First-principles data

Compound, Space group, System, Method, Result
triclinic YBrClI, #2, +1% uniaxial strain along [010], r2SCAN+D3(BJ), lattice constant a 7.802 Å; lattice constant b 8.036 Å; lattice constant c 7.974 Å; density 4.511 g/cm³; mean distance to the nearest neighbour 2.864 Å; shortest distance from Cl to its first shell of neighbours 2.715 Å
Fe3Co3Pt2Ni2, Pm, -, PBEsol, lattice constant a 6.397 Å; lattice constant b 2.731 Å; lattice constant c 6.791 Å; density 11.96 g/cm³; mean distance to the nearest neighbour 2.439 Å; β of the conventional cell 94.81 °
hexagonal Hf2VB6 (hafnium vanadium boride), #191, -, PBEsol, volume 9 Å³ per atom
tetragonal Ac2HfN2Te2, #139, -, PBEsol, calculated smallest direct gap 0.593 eV